We ran r2SCAN+U on SrCeScO4 (No. 36) and found that its O 2p PDOS per atom integrated over occupied states is 5.0 and its band center ε_2p − E_VBM of occupied O states is -3.59 eV.

When MnPd14Ge (Amm2) is calculated with r²SCAN, the Ge 4p PDOS per atom integrated over occupied states is 2.7 and the germanium 4p band centre (filled states only, Fermi level at zero) is -4.41 eV.